First-principles data

At the RPBE//rev-vdW-DF2 level, AlCpCl adsorbed on Al-terminated Al3Ti(110) (remark: the same calculation in rev-vdW-DF2 missed its lab check) shows a formation energy taking Al(s), CH₄(g), HCl(g) and H₂(g) as the reference states of 4.72 eV. According to optB88-vdW//rev-vdW-DF2, CF₃ adsorbed on the Rh (211) facet (remark: the same calculation in rev-vdW-DF2 missed its lab check) has a formation energy (gas-phase references: HF, CH₄, H₂) of 1.85 eV. At the rev-vdW-DF2 level, CH3CHCH adsorbed on Si-terminated TaSi2(10-12) (remark: this method missed its lab check) shows a ΔE_form (ref. CH₄(g) and H₂(g)) of 2.02 eV. According to r²SCAN, N_O in amorphous In-Zn oxide (In:Zn = 5:1) (at an O site originally bonded to Zn at 1.90 Å, In at 2.09 Å, In at 2.22 Å, Fermi level at the conduction band minimum, against ½N2 and ½O2) (remark: a learned potential made the glass; not checked against measurements, and a related check on crystals missed; one site in one model) has a defect formation energy E^f[X^q] for q = -1 of 5.07 eV. At the HSE06 level, a self-trapped hole center in the peroxide configuration (q = +2) in amorphous In-Ga-Zn oxide (3:2:1 cation ratio) (mean over sites at the top of the valence band, Fermi level at the conduction band minimum, against the perfect film) (remark: a learned potential made the glass; not checked against measurements, and a related check on crystals missed) shows a defect formation energy E^f[X^q] for q = +2 of 3.09 eV. According to r2SCAN+rVV10//rev-vdW-DF2, ZrBr2 adsorbed on Si-terminated ZrSi2(021) (axes c < a < b) (remark: the same calculation in rev-vdW-DF2 missed its lab check) has a formation energy relative to Zr(s), HBr(g) and H₂(g) of -4.95 eV. According to rev-vdW-DF2, atomic Ir adsorbed on Ir(211) precovered with 7.3 CO per nm² (1.09 nm² cell) (remark: this method missed its lab check on clean surfaces; the layer has a lower arrangement that the search missed) has a formation energy relative to the Ir bulk phase of 0.84 eV and a coverage-induced change in adsorption energy from the clean surface (positive if weaker) of 0.31 eV. According to optB88-vdW//rev-vdW-DF2, CH₂CHCHCH adsorbed on the Ru (101̄1) facet (remark: the same calculation in rev-vdW-DF2 missed its lab check) has a ΔE_form (ref. CH₄(g) and H₂(g)) of 2.51 eV.